r2SCAN+rVV10 gives a free-standing (100) film of 6 cation layers cut from monoclinic (P21/c) ZrO2 (at +3% biaxial strain, bare) (remark: not checked against measurements) a normal stress along the film's 5.39 Å in-plane cell edge for bulk material under identical strain (compression negative) of 11.47 GPa, an in-plane stress perpendicular to the 5.39 Å cell edge in the bulk crystal at the same strain (tensile positive) of 9.34 GPa, a magnitude of the in-plane shear stress along the 5.39 Å cell edge in the bulk crystal at the same strain of 0.01 GPa, a surface stress σs parallel to the 5.39 Å side of the cell (+ tensile, − compressive) of -0.63 N/m, an in-plane surface stress normal to the 5.39 Å lattice vector (positive = tensile) of -0.16 N/m and a magnitude of the surface stress fxy (x along the 5.39 Å cell edge) of 0.00 N/m.